formula & system & theory & remark & result \\
\hline
bare Cu(111) & C atom (bonded to 3 H and C) of intact adsorbed AlH3(NEtMe2), coverage 1.14 per nm² & r2SCAN on r2SCAN+rVV10 geometries & at best metastable, as a reacted form is lower & atoms-in-molecules (AIM) charge on C in the ground state 0.07 e \\
clean β-Si$_{3}$N$_{4}$(0001) surface & C atom (in C4H10AlO; bonded to 3 H and Al) of the adsorbed product of the step AlMe2(OiPr) → AlMe(OiPr)* + Me*, surface concentration Γ = 0.67 nm⁻² & r2SCAN on r2SCAN+rVV10 geometries & the surface is metastable, as it has a lower form; the product may have lower forms & atoms-in-molecules (AIM) charge on C in the ground state -0.73 e; net Bader charge of the core-ionized carbon atom, core-hole charge included -1.38 e; Bader electron gain ΔN of the adsorbate in response to core ionization (overestimates the transferred charge) 0.14 \\
bare Ta(110) & C atom (in C10H8Mg; bonded to 2 C and Mg, and to 3 Ta of the surface; one of 2 alike) of reacted MgCp2 (split into C10H8Mg (on Ta) and 2 × H (on Ta)), coverage 0.81 per nm² & r2SCAN on r2SCAN+rVV10 geometries & other products may be lower & atoms-in-molecules (AIM) charge on C in the ground state -0.77 e; net Bader charge of the core-ionized carbon atom, core-hole charge included -1.39 e; Bader electron gain ΔN of the adsorbate in response to core ionization (overestimates the transferred charge) 0.80 \\
bare, unpassivated ($\bar{1}$11) surface of the monoclinic polymorph of ZrO$_{2}$ & C atom (bonded to 3 H and N; one of 6 alike) of intact adsorbed ZrCp(NMe2)3, surface concentration Γ = 0.75 nm⁻² & r2SCAN on r2SCAN+rVV10 geometries & - & atoms-in-molecules (AIM) charge on C in the ground state 0.33 e; net Bader charge of the core-ionized carbon atom, core-hole charge included -0.79 e; Bader electron gain ΔN of the adsorbate in response to core ionization (overestimates the transferred charge) 0.15; peak-to-peak variation of the initial-state carbon 1s shift among like atoms 0.38 eV \\
AlN(10-10), with one NH2 on each top Al and one H on each top N & C atom (bonded to 3 H and Al; C-Al 1.97 Å) of intact adsorbed AlMe2Cl, coverage 1.08 per nm² & r2SCAN on r2SCAN+rVV10 geometries & - & atoms-in-molecules (AIM) charge on C in the ground state -0.65 e; net Bader charge of the core-ionized carbon atom, core-hole charge included -1.36 e; Bader electron gain ΔN of the adsorbate in response to core ionization (overestimates the transferred charge) 0.10 \\
am-HfO$_{2}$ with a surface OH concentration of 6.7 per nm² & C atom (in a molecule with no bond to the surface; bonded to 2 C; one of 2 alike) of intact adsorbed 3-hexyne, surface concentration Γ = 0.84 nm⁻² & r2SCAN on r2SCAN+rVV10 geometries & one small patch, and a learned potential made the glass & atoms-in-molecules (AIM) charge on C in the ground state -0.19 e; net Bader charge of the core-ionized carbon atom, core-hole charge included -1.32 e; Bader electron gain ΔN of the adsorbate in response to core ionization (overestimates the transferred charge) 0.13 \\
bare TiN(100) & C atom (in CH3; bonded to 3 H, and to Ti of the surface; one of 2 alike) of the adsorbed product of the step InMe2* → InMe* + Me* (earlier: InMe3 dissociates at its bond to Me), coverage 0.86 per nm² & r2SCAN on r2SCAN+rVV10 geometries & the program warned about the relaxation's electronic state; the product may have lower forms & atoms-in-molecules (AIM) charge on C in the ground state -0.35 e; net Bader charge of the core-ionized carbon atom, core-hole charge included -1.20 e; Bader electron gain ΔN of the adsorbate in response to core ionization (overestimates the transferred charge) 0.59 \\
hydroxylated α-Al2O3(0001), with 15.3 bridging OH per nm² & C atom (in C4H10AlO4; bonded to 3 H and O) of the adsorbed product of the step O-AlMe(OiPr)* + O3 → O-Al(OiPr)(OOOMe)* (earlier: AlMe2(OiPr) monomer binds at O-H and loses Me as CH4), coverage 0.73 per nm² & r2SCAN on r2SCAN+rVV10 geometries & the product may have lower forms & atoms-in-molecules (AIM) charge on C in the ground state 0.51 e; net Bader charge of the core-ionized carbon atom, core-hole charge included -0.59 e; Bader electron gain ΔN of the adsorbate in response to core ionization (overestimates the transferred charge) 0.07 \\
OH-terminated α-cristobalite SiO$_{2}$(101) bearing 4.9 single Si–OH groups per square nanometer & C atom (in C4H10InO3; bonded to 2 H, O and C) of the adsorbed product of the step O-InEt2* + O3 → O-InEt(OOOEt)* (earlier: InEt3 binds at O-H and loses Et as C2H6), surface concentration Γ = 0.61 nm⁻² & r2SCAN on r2SCAN+rVV10 geometries & the product may have lower forms & atoms-in-molecules (AIM) charge on C in the ground state 0.41 e; net Bader charge of the core-ionized carbon atom, core-hole charge included -0.63 e; Bader electron gain ΔN of the adsorbate in response to core ionization (overestimates the transferred charge) 0.07 \\
clean Ge(100)-p(2×2) with buckled dimers & C atom (bonded to H, C and N; C-C 1.36 Å, C-N 1.38 Å) of intact adsorbed pyrrole, surface concentration Γ = 0.78 nm⁻² & r2SCAN on r2SCAN+rVV10 geometries & - & atoms-in-molecules (AIM) charge on C in the ground state 0.25 e \\
Si(100)-(2×1) with every dimer capped by one OH and one H, the OH groups aligned on one side of the row & C atom (in C12H31MoN4; bonded to 3 H and C; one of 6 alike) of reacted Mo(NtBu)2(NMe2)2 (turned into C12H31MoN4 (with H from the slab, on O)), surface concentration Γ = 0.42 nm⁻² & r2SCAN on r2SCAN+rVV10 geometries & the surface is metastable, as it has a lower form; other products may be lower & atoms-in-molecules (AIM) charge on C in the ground state 0.01 e; net Bader charge of the core-ionized carbon atom, core-hole charge included -1.08 e; Bader electron gain ΔN of the adsorbate in response to core ionization (overestimates the transferred charge) 0.13; peak-to-peak variation of the initial-state carbon 1s shift among like atoms 0.27 eV \\
bare β-Ga2O3(010) & C atom (in C4H12NSi; bonded to 3 H and N; 2.3 Å above the adsorbate-free surface's top heavy atom) of reacted SiMe2(NMe2)2 (split into C4H12NSi (on Ga and O) and C2H6N (on Ga)), coverage 0.73 per nm² & r2SCAN on r2SCAN+rVV10 geometries & the surface is metastable, as it has a lower form; other products may be lower & atoms-in-molecules (AIM) charge on C in the ground state 0.25 e; net Bader charge of the core-ionized carbon atom, core-hole charge included -0.82 e; Bader electron gain ΔN of the adsorbate in response to core ionization (overestimates the transferred charge) 0.15 \\
bare Cu2O(111) & C atom (in C5HF6O2; bonded to 3 F and C; one of 2 alike) of reacted hexafluoroacetylacetone (enol) (split into C5HF6O2 (on Cu) and H (on O)), coverage 0.81 per nm² & r2SCAN on r2SCAN+rVV10 geometries & another termination may be more stable; the surface is metastable, as it has a lower form; includes a rearrangement of the slab; other products may be lower; less sure, as electrons probably drifted into a level that the hole pulls down & net Bader charge of the core-ionized carbon atom, core-hole charge included 0.90 e; Bader electron gain ΔN of the adsorbate in response to core ionization (overestimates the transferred charge) 0.26 \\
hydroxylated wurtzite ZnO(0001) with a bridging OH density of 5.6 × 10¹⁴ cm⁻² & C atom (bonded to 3 H and N; one of 2 alike) of intact adsorbed SiMe3(NMe2), surface concentration Γ = 0.92 nm⁻² & r2SCAN on r2SCAN+rVV10 geometries & the slab has an unscreened polarization field; a bond of the surface opens & atoms-in-molecules (AIM) charge on C in the ground state 0.24 e; net Bader charge of the core-ionized carbon atom, core-hole charge included -0.83 e; Bader electron gain ΔN of the adsorbate in response to core ionization (overestimates the transferred charge) 0.13; peak-to-peak variation of the initial-state carbon 1s shift among like atoms 0.22 eV \\
hydroxylated hexagonal La2O3(0001), with 10.0 OH per nm² & C atom (bonded to 3 F and C; one of 2 alike) of intact adsorbed hexafluoroacetylacetone (enol), coverage 0.83 per nm² & r2SCAN on r2SCAN+rVV10 geometries & one of several forms of this termination; the surface is metastable, as it has a lower form; a bond of the surface opens; a little less sure, as it converged slowly & net Bader charge of the core-ionized carbon atom, core-hole charge included 0.90 e; Bader electron gain ΔN of the adsorbate in response to core ionization (overestimates the transferred charge) 0.18 \\
Ir(111)-(2×2) with 0.25 ML of O in fcc sites & C atom (bonded to 2 H and 2 C; one of 5 alike) of intact adsorbed (1,5-cyclooctadiene)(ethylcyclopentadienyl)iridium, surface concentration Γ = 0.98 nm⁻² & r2SCAN on r2SCAN+rVV10 geometries & - & atoms-in-molecules (AIM) charge on C in the ground state 0.03 e; peak-to-peak variation of the initial-state carbon 1s shift among like atoms 0.74 eV \\
bare Pt(111) & C atom (in CH3; bonded to 3 H, and to Pt of the surface; one of 2 alike) of reacted GaMe3 (split into CH3Ga (on Pt) and 2 × CH3 (on Pt)), coverage 0.94 per nm² & r2SCAN on r2SCAN+rVV10 geometries & other products may be lower & atoms-in-molecules (AIM) charge on C in the ground state -0.10 e; net Bader charge of the core-ionized carbon atom, core-hole charge included -1.06 e; Bader electron gain ΔN of the adsorbate in response to core ionization (overestimates the transferred charge) 0.78; peak-to-peak variation of the initial-state carbon 1s shift among like atoms 0.06 eV \\